tetragonal Au$_5$Mg$_3$Gd$_2$ (I4/m) by DFT (PBE) → shear modulus G 15.5 GPa, Young's modulus E 44 GPa